Computed values

[DD-r²SCANH with spin-orbit coupling] ZnGeN₂ (P-4m2): excess of the least direct gap over the band gap by DD-r2SCANH = 0.00 eV
[DD-r²SCANH with spin-orbit coupling] Mg2HgZn2Se5 (I-4m2): excess of the least direct gap over the band gap by DD-r2SCANH = 0.00 eV
[DD-r²SCANH] Mg3Al8Si3P14 (Pm): excess of the least direct gap over the band gap by DD-r2SCANH = 0.07 eV
[DD-r²SCANH with spin-orbit coupling] Cs2In2O3 (P213): excess of the least direct gap over the band gap by DD-r2SCANH = 0.00 eV
[DD-r²SCANH with spin-orbit coupling] PbCd(BO₃)₂ (R-3): excess of the least direct gap over the band gap by DD-r2SCANH = 0.53 eV
[DD-r²SCANH with spin-orbit coupling] BiVTeO6 (P21212): excess of the least direct gap over the band gap by DD-r2SCANH = 0.12 eV
[DD-r²SCANH with spin-orbit coupling] In₃PO₄ (P6₃): excess of the least direct gap over the band gap by DD-r2SCANH = 0.97 eV
[DD-r²SCANH with spin-orbit coupling] TiSnO₃ (R3m): excess of the least direct gap over the band gap by DD-r2SCANH = 0.19 eV
[DD-r²SCANH with spin-orbit coupling] BaPbV₂O₇ (Pc): excess of the least direct gap over the band gap by DD-r2SCANH = 0.03 eV
[DD-r²SCANH with spin-orbit coupling] ordered Sb₂Te₀.₅S₂.₅ (Pmn2₁): excess of the least direct gap over the band gap by DD-r2SCANH = 0.10 eV
[DD-r²SCANH with spin-orbit coupling] KGeB₃ (R-3m): excess of the least direct gap over the band gap by DD-r2SCANH = 0.22 eV
[DD-r²SCANH with spin-orbit coupling] ZnGa₁₀Al₂As₂Se₁₃ (Cm): excess of the least direct gap over the band gap by DD-r2SCANH = 0.01 eV
[DD-r²SCANH] MgSiF6 (P312): excess of the least direct gap over the band gap by DD-r2SCANH = 0.18 eV
[DD-r²SCANH with spin-orbit coupling] ZnCN₂ (R-3m): excess of the least direct gap over the band gap by DD-r2SCANH = 1.32 eV
[DD-r²SCANH with spin-orbit coupling] orthorhombic BaSiO₃: excess of the least direct gap over the band gap by DD-r2SCANH = 0.13 eV
[DD-r²SCANH with spin-orbit coupling] Rb₂AgI (P4/mmm): excess of the least direct gap over the band gap by DD-r2SCANH = 0.27 eV
[DD-r²SCANH] rock-salt CaS (Fm-3m): excess of the least direct gap over the band gap by DD-r2SCANH = 0.92 eV
[DD-r²SCANH with spin-orbit coupling] Ca₇Ge₄Cl₂₈ (P-1): excess of the least direct gap over the band gap by DD-r2SCANH = 0.01 eV
[DD-r²SCANH with spin-orbit coupling] YAl₃N₄ (P6₃mc): excess of the least direct gap over the band gap by DD-r2SCANH = 0.21 eV
[DD-r²SCANH with spin-orbit coupling] CdIn2GeN4 (Pc): excess of the least direct gap over the band gap by DD-r2SCANH = 0.00 eV
[DD-r²SCANH] NaVO₃ (R-3): excess of the least direct gap over the band gap by DD-r2SCANH = 0.00 eV
[DD-r²SCANH with spin-orbit coupling] NaSbTe₂ (R-3m): excess of the least direct gap over the band gap by DD-r2SCANH = 0.16 eV
[DD-r²SCANH with spin-orbit coupling] ScInO3 (R-3): excess of the least direct gap over the band gap by DD-r2SCANH = 0.20 eV
[DD-r²SCANH with spin-orbit coupling] CsVO₃ (Pbcm): excess of the least direct gap over the band gap by DD-r2SCANH = 0.03 eV